Task: estimate the HSE06 ΔSCF on r2SCAN geometries result for an In atom (neighbours O at 1.98, 2.09, 2.12, 2.20 and 2.29 Å; nearest metal Ga at 2.93 Å; 2.26 Å from the defect) at an O vacancy (charge +2; the missing O was bonded to 1 In, 2 Ga and 1 Zn; nearest metals In at 2.3 Å, Zn at 2.4 Å, Ga at 2.6 Å, Ga at 2.7 Å and Ga at 3.1 Å) in amorphous In-Ga-Zn-O (In:Ga:Zn = 3:2:1) (remark: not checked against measurements; a learned potential made the glass; without the cell's charged background, about 0.2 eV higher per unit of positive charge).
Answer: EB(In 3d) − ⟨EB(In 3d, defect-free film)⟩ 0.26 eV

Q: What does LAK ΔSCF on r2SCAN geometries give for the nearest metal to an H on metal at interstitial H (charge -1) in amorphous In-Ga oxide (In:Ga = 3:1) (remark: not checked against measurements; a learned potential made the glass; without the cell's charged background, about 0.2 eV higher per unit of positive charge; some sites may ionize in a larger cell; some sites aren't minima in HSE06; some sites include a lasting rearrangement of the glass; most sites probably have a lower form)?
A: The average In 3d binding energy shift for 26 sites occupied by In, with respect to the In average in the defect-free film is -0.23 eV, the In 3d CLS (min. of 26 In sites, site BE minus average In BE in the defect-free film) is -0.67 eV, the In 3d BE shift vs. the defect-free film's In mean (highest of 26 sites occupied by In) is 0.22 eV, the In 3d core-level shift (CLS) from the mean In 3d binding energy of the defect-free film, averaged over the 10 sites with 4 O and 1 H nearest neighbours is -0.02 eV and the In 3d core-level shift (CLS) from the mean In 3d binding energy of the defect-free film, averaged over the 14 sites with 5 O and 1 H nearest neighbours is -0.39 eV.